Computed values

According to r2SCAN, EuMg(CO3)2 (R-3, No. 148) has a calculated Eg of 1.08 eV.

At the HSE06 level, hexagonal Y(OH)3 (P63/m) shows a calculated Eg of 5.59 eV.

According to r2SCAN+U+rVV10, CoCrI4 (Pc, No. 7) has a calculated Eg of 0.56 eV.

According to DD-RSH-CAM, LiMgH3 (R3c) has a calculated Eg of 6.40 eV.

At the HSE06 level, lead carbonate (Pmmn, No. 59) shows a calculated Eg of 4.87 eV. As measured, PbCO3 (Pnma) has a band gap of 4.4 eV.

At the DD-r2SCANH with spin-orbit coupling level, Na3WO3F3 (R3) shows a calculated Eg of 8.72 eV.

According to HSE06, ThHfO4 (P-4m2, No. 115) has a calculated Eg of 4.86 eV.

According to r2SCANh, Ca3BN3 (P4/mmm, No. 123) has a calculated Eg of 1.43 eV.

According to HSE06, ordered ZrI0.5Br1.5 (Pmn21, No. 31) has a calculated Eg of 0.81 eV.

At the r2SCAN+D4 level, P2BrCl7 (Cm) shows a calculated Eg of 2.41 eV.

At the r2SCAN+U level, cryolite-type sodium hexafluorovanadate(III) shows a calculated Eg of 1.90 eV.

According to HSE06, barium metaphosphate (C2, No. 5) has a calculated Eg of 7.22 eV.

At the r2SCAN level, Li2MgSnS4 (Pna21, No. 33) shows a calculated Eg of 3.05 eV.

At the r2SCAN+U+rVV10 level, manganese monochloride (P21/m, No. 11) shows a calculated Eg of 1.98 eV.

At the HSE06 level, Ca3Si2P4 (P21/c) shows a calculated Eg of 1.53 eV.

At the HSE06 level, LiAc2TaO6 (P21/c) shows a calculated Eg of 5.71 eV.

At the r2SCAN+rVV10 level, AgHgSbSe3 (Cmc21) shows a calculated Eg of 0.61 eV.

According to HSE06, BiAl4Se5 (Pmm2) has a calculated Eg of 1.57 eV.

At the HSE06 level, Te4Se5 (C2, No. 5) shows a calculated Eg of 1.07 eV.

According to DD-r2SCANH with spin-orbit coupling, LiGaW2O8 (P2/c) has a calculated Eg of 5.54 eV.

At the r2SCAN level, Hf3Co2RhSn3 (P-62m, No. 189) shows a calculated Eg of 0.00 eV.

At the DD-r2SCANH level, Si3ON3H (Pm, No. 6) shows a calculated Eg of 8.20 eV.

According to PBE, BaRh4P12 (Im-3, No. 204) has a calculated Eg of 0.00 eV.

At the HSE06 level, KRuO4F (R3, No. 146) shows a calculated Eg of 3.00 eV.